Simulation summary

crystal  space group  system  method  remark  defect–defect interaction energy (negative if attractive) [eV]
Na2H6N4C4O5F  Cm  middle pair  hybrid DFT (HSE06)  doubtful: it includes the strain energy of another functional's geometry  -0.881
Al9GaMn3  Cm  close pair  HISS  doubtful: it includes the strain energy of another functional's geometry  -0.180
Au3La6Pd9Sb10Si2  C222  close pair  mBEEF  doubtful: it includes the strain energy of another functional's geometry  -0.326
ClSi15  Cm  far pair  DFT (r2SCAN)  doubtful: it includes the strain energy of another functional's geometry  -1.730
ordered Mg0.125Cd0.875Se0.5Te0.5  Cm  middle pair  hybrid DFT (HSE06)  doubtful: the cells may differ in a second way, such as a distortion that only some of them made, so their differences needn't come from the stated change  0.099
C4MnMo5N4Ru2  P3m1  close pair  r2SCAN+SOC  doubtful: the cells may differ in a second way, such as a distortion that only some of them made, so their differences needn't come from the stated change  -0.533
Y7TaIr6Au2  Imm2  far pair  r2SCAN+SOC  doubtful: it includes the strain energy of another functional's geometry  -0.420
Ag4F13Ga2Mg2O  Pm  far pair  PET-OMat-S (machine-learned potential)  doubtful: the cells may differ in a second way, such as a distortion that only some of them made, so their differences needn't come from the stated change  0.961
In2Al9GeAs2Sb10  P3m1  middle pair  r2SCAN+D3(BJ)  doubtful: the cell, or its vacuum, may be too small for this result  0.017
Fe5CoNi2  P2/m  far pair  HSEsol  doubtful: it includes the strain energy of another functional's geometry  0.104
Bi6GeO3S5  Cm  far pair  r2SCAN+rVV10  doubtful: the reference from which the result counts may be unsound  -0.909
NbSi7N8O4  P1  far pair  HISS  doubtful: it includes the strain energy of another functional's geometry  -0.445
AuP7Zn4  P1  far pair  BEEF-vdW  doubtful: it includes the strain energy of another functional's geometry  -0.022
Nb7B6S  P-1  far pair  CHGNet 0.3.0 (machine-learned potential)  -  -0.135
In7S8Zr  Cm  far pair  DFT (r2SCAN)  doubtful: the reference from which the result counts may be unsound  -1.142
Pt7S8Sb  P1  middle pair  DFT (r2SCAN)  -  0.638